formula & case & method & result \\
\hline
gallium arsenide (GaAs) & Cl_As defect & DFT-r2SCAN & shortest Cl–Ga bond length, q = +2 2.56 Å; off-center displacement of Cl (charge state +2) 0.17 Å; shortest Cl–Ga bond length, q = 0 2.43 Å; off-center displacement of Cl (charge state 0) 0.89 Å \\
gallium nitride (GaN) & Cl_N defect & DFT-r2SCAN & shortest Cl–Ga bond length, q = +2 2.34 Å; off-center displacement of Cl (charge state +2) 0.05 Å \\